crystal & symmetry & system & functional & remark & result \\
\hline
rhombohedral RuCoNi$_2$Al$_4$ & R-3m, no. 166 & - & revPBE & - & electronic DOS in a window of about ±0.2 eV centered on the Fermi energy 0.451 states/eV per atom; spin polarization ratio near the Fermi energy 12.70 %; maximum atom-resolved spin moment 0.774 Bohr magnetons \\
PbSi2C3 & P63mc & - & r2SCAN & - & calculated energy gap 0.74 eV \\
A-type lanthanum(III) oxide & - & -3% biaxial strain in the (0001) plane, other dimensions held & WC & - & average electron effective mass 1.20 m_e \\
monoclinic aluminium tantalate & C2/m, no. 12 & -2.4% biaxial strain in the (001) plane & PBE0@PBE & - & calculated minimum direct band gap 7.066 eV \\
ZrSnS4 & - & sheet & optB88-vdW & - & electron affinity (EA) 6.61 eV \\
hexagonal Cu$_2$SeTe & P-6m2, no. 187 & -1.6% uniaxial strain along [0001] & r2SCAN & - & mean atomic volume 18.7 Å³ per atom \\
VReSe$_2$S$_2$ & - & 2D form, -1% uniaxial strain in its plane, at right angles to a shortest lattice vector & PBEsol & doubtful & electron affinity (EA) 4.32 eV \\
Ga$_2$TeSe & - & 2D form & PET-OMAD-S+D3(BJ) (machine-learned potential) & - & ΔH$_f$ -0.27 eV per atom \\
Hf2ZrTiO8 & P-42m & - & HSEsol & - & calculated energy gap 5.03 eV \\
Cs$_{3}$I$_{12}$In$_{2}$Li$_{2}$Rb & R3m, No. 160 & - & r2SCAN & - & volumetric mass density 4.431 g/cm³; mean nearest-neighbour distance 3.164 Å; lattice constant a 8.346 Å; c-axis lattice parameter 41.94 Å; mean bond length between the I site and its 2 nearest neighbours 2.962 Å \\
monoclinic MoNbVSi$_6$ & P2, no. 3 & - & rev-vdW-DF2 & doubtful: the k-mesh, or the interpolation on it, may be too coarse & electronic DOS in a window of about ±0.2 eV centered on the Fermi energy 0.391 states/eV per atom \\
orthorhombic ZrTiGe$_2$ & Pmn2$_1$, no. 31 & - & PET-OMat-S (machine-learned potential) & without LO-TO splitting & ω$_{max}$(Γ) 271 cm-1 \\
cubic TaV$_3$C$_4$ & Pm-3m, no. 221 & - & AM05 & - & electronic DOS in a window of about ±0.2 eV centered on the Fermi energy 0.535 states/eV per atom; shear modulus (VRH average) 230.4 GPa; E$_{Hill}$ 560.3 GPa; second-order elastic constant C$_{11}$ 730.5 GPa; second-order elastic constant C$_{12}$ 128.2 GPa; second-order elastic constant C$_{44}$ 192.4 GPa \\
wurtzite CuI & P63mc & +1% uniaxial strain along [0001] & AM05 & - & energy difference ΔE with respect to the unstrained lattice 0.400 meV atom⁻¹ \\
orthorhombic Pb$_4$SnS$_5$ & Immm, no. 71 & - & r2SCAN & - & lattice constant a 4.202 Å; unit cell dimension b 5.947 Å; c-axis lattice parameter 21.02 Å; volumetric mass density 7.006 g/cm³; mean nearest-neighbour distance 2.955 Å; minimum first-shell distance around Pb 2.965 Å \\
NbW3C2N2 & Pmm2 & - & PET-MAD-S 1.6 (machine-learned potential) & - & shear modulus (VRH average) 183.0 GPa; E$_{Hill}$ 456.1 GPa \\